{"compound": "gas-phase DEA channel Mn(SiH₃)(CO)₄ + e⁻ → Mn(SiH₃)(CO)₃⁻ + CO", "method": "ωB97M-V//ωB97X-D3(BJ)", "remark": "not checked against measurements; the double hybrid and the other functionals disagree; a ground state's spin is unsure; spin-contaminated", "thermochemical onset at 0 K [eV]": -0.44}
{"compound": "acac⁺ (rearranged) + PtF + 2 e⁻ dissociative-ionization channel of e⁻ + PtF(acac) in the gas phase", "system": "acac: acetylacetonato", "method": "ωB97M-V//ωB97X-D3(BJ)", "remark": "not checked against measurements; far from the other functionals", "thermochemical onset at 0 K [eV]": 11.89}
{"compound": "gas-phase dissociative ionization e⁻ + YCl3(NMe3) → YCl2(NMe3)⁺ + Cl + 2 e⁻", "method": "PBE0-D3(BJ)//ωB97X-D3(BJ)", "remark": "not checked against measurements", "thermochemical onset at 0 K [eV]": 11.01}
{"compound": "the gas-phase dissociative electron attachment e⁻ + La(NMe2)2(OH) → La(NMe2)2 + OH⁻", "method": "CCSD(T)//ωB97X-D3(BJ)", "remark": "not checked against measurements", "thermochemical onset at 0 K [eV]": 3.37}
{"compound": "gas-phase dissociative ionization e⁻ + Ge(dmae)2 → Ge(dmae)⁺ + dmae + 2 e⁻", "system": "dmae: 2-dimethylaminoethoxo", "method": "ωB97M-V//ωB97X-D3(BJ)", "remark": "not checked against measurements", "thermochemical onset at 0 K [eV]": 9.38}
{"compound": "gas-phase dissociative ionization e⁻ + Fe(chd)(CO)3 → Fe(CO)3 + chd⁺ + 2 e⁻", "system": "chd: 1,3-cyclohexadiene", "method": "B2GP-PLYP-D3(BJ)//ωB97X-D3(BJ)", "remark": "not checked against measurements; the double hybrid and the other functionals disagree; spin-contaminated", "thermochemical onset at 0 K [eV]": 11.84}
{"compound": "the gas-phase dissociative ionization e⁻ + Co(CO)(NO)(PMe3) → Co(CO)(PMe3)⁺ + NO + 2 e⁻", "method": "r2SCAN-D4//ωB97X-D3(BJ)", "remark": "not checked against measurements", "thermochemical onset at 0 K [eV]": 8.44}
{"compound": "gas-phase ion-pair formation e⁻ + C2F5CH=CH2 → CH2CHCF2⁺ + CF3⁻ + e⁻", "system": "parent molecule: 3,3,4,4,4-pentafluoro-1-butene", "method": "CCSD(T)//ωB97X-D3(BJ)", "remark": "not checked against measurements", "thermochemical onset at 0 K [eV]": 9.64}
{"compound": "the gas-phase ion-pair formation e⁻ + TiPh(OMe)3 → Ti(OMe)3⁺ + Ph⁻ + e⁻", "method": "r2SCAN-D4//ωB97X-D3(BJ)", "remark": "not checked against measurements", "thermochemical onset at 0 K [eV]": 8.40}
{"compound": "gas-phase dissociative electron attachment e⁻ + TaCl4(NHMe) → TaCl4 + NHMe⁻", "method": "CCSD(T)//ωB97X-D3(BJ)", "remark": "not checked against measurements", "thermochemical onset at 0 K [eV]": 3.09}
{"compound": "gas-phase dissociative ionization e⁻ + NbCl5(NHMe2) → NbCl5 + HNMe2⁺ + 2 e⁻", "method": "B2GP-PLYP-D3(BJ)//ωB97X-D3(BJ)", "remark": "not checked against measurements", "thermochemical onset at 0 K [eV]": 9.46}
{"compound": "the gas-phase dissociative electron attachment e⁻ + Hf(NMe2)3(SMe) → Hf(NMe2)3⁻ + SMe", "method": "r2SCAN-D4//ωB97X-D3(BJ)", "remark": "not checked against measurements", "thermochemical onset at 0 K [eV]": 3.89}